monoclinic Ni₇Ag₄ (space group C2/m) by DFT (r2SCAN) → ⟨dNN⟩ (Ni site, 12-fold coordination) 2.608 Å
AgCuIn2 (space group P-6m2), on the lattice of PdCuIn2 by HISS → DOS near EF (about ±0.2 eV) 0.226 states/eV per atom, mean carrier speed at the Fermi energy 12.72 10⁵ m/s
monoclinic LuSbO₄ (space group P2₁/c), on the lattice of LuBiO4 by r2SCAN+D3(BJ) → theoretical band gap 2.61 eV
orthorhombic Mn₃Ga₄ (space group Immm) by HLE17 → net spin moment 1.42 μB/atom